First-principles data

Within RPBE//rev-vdW-DF2, the CHNC–ScSi(010) adsorption system (scandium/silicon surface termination, Miller indices in the c < a < b setting) (remark: the same calculation in rev-vdW-DF2 missed its lab check; the program warned about an electronic state) is found to have a formation energy (against CH4(g), NH3(g) and H2(g)) of 4.39 eV.

Within HSE06 hybrid DFT, interstitial F in rutile SnO2 [P42/mnm] (in the lowest form on its migration path) (remark: not checked against measurements) is found to have a relaxation volume (charge -1, Fermi level at the valence band top) of 2.3 Å³ and a relaxation volume (charge -1, Fermi level at the conduction band bottom) of -6.5 Å³.

Within r2SCAN ΔSCF on r2SCAN+rVV10 geometries, an O atom (bonded to Mo, and to Hf of the surface) of intact adsorbed MoO2Cl2 on HfO2(-111) (monoclinic, hydroxylated, 2.3 terminal OH nm⁻² + 2.3 bridging OH nm⁻²) (surface concentration Γ = 0.76 nm⁻²) (remark: its lab check passed, but had no case like this) is found to have a core-level O 1s binding energy (from the vacuum level of the adsorbate-free surface, calibrated to one measured line) of 535.92 eV, a core-level O 1s binding-energy shift (relative to the substrate's own line) of 0.72 eV, an initial-state part of the O 1s shift (relative to the substrate's own line) of 0.97 eV and a final-state (screening) part of the O 1s shift (relative to the substrate's own line) of -0.25 eV.

substitutional Ta on the Ru site in amorphous Ru37Ta37N26 (mean value over the sites sampled) was studied in PBEsol on r2SCAN geometries (remark: not checked against measurements; a learned potential made the glass; only 2 sites gave a value), where its substitution energy (against bulk Ta and bulk Ru) equals -0.04 eV.

a vacancy of Mo in free-standing monolayer MoS2 (2H) under 2% biaxial compression was studied in rev-vdW-DF2 (remark: not checked against measurements), where its formation energy when neutral (from bcc Mo) equals 7.10 eV, its formation energy when neutral (Mo-rich) equals 7.10 eV and its formation energy when neutral (S-rich) equals 4.46 eV.

gaseous Ca(thd)2 (thd: 2,2,6,6-tetramethyl-3,5-heptanedionato) was studied in PBE0-D3(BJ), where its dipole moment equals 0.00 D, its HOMO energy equals -6.42 eV, its calculated HOMO-LUMO gap equals 5.24 eV, its zero-point energy equals 1480.2 kJ/mol, its standard entropy at 298 K equals 830 J/(mol K) and its harmonic wavenumber of the strongest infrared band equals 1632 cm-1.

The band of the bend of OH bonded to Ge and Hf (the lower in wavenumber of 2 such; one mode per cell) at the reacting site after the step O-H* + HfCl4 → O-HfCl3* + HCl on OH/H-terminated Ge(100)-(2×1) (one of each per dimer, all OH on the same side of the dimer row) (computational cell 1.3 nm² in area) was studied in DFT (PBEsol) (remark: the product may have lower forms), where its harmonic wavenumber equals 574 cm-1.

Within HSE06 hybrid DFT, a threefold-coordinated C atom (Si_3≡C•) near the interface of SiO2 on polar 4H-SiC faces (0.8 Å into the 4H-SiC from interface 2, the C face, (000-1), of 4H-SiC against SiO2, total charge 0, reaction: C-H + H′2 → C-H′ + HH′) (remark: one path at one site in one model; this method missed its lab check) is found to have an energy of the initial state relative to the neutral passivated site alone and H2 in the gas of 0.12 eV, an energy of the transition state relative to the neutral passivated site alone and H2 in the gas of 3.74 eV and an energy of the final state relative to the neutral passivated site alone and H2 in the gas of 0.12 eV.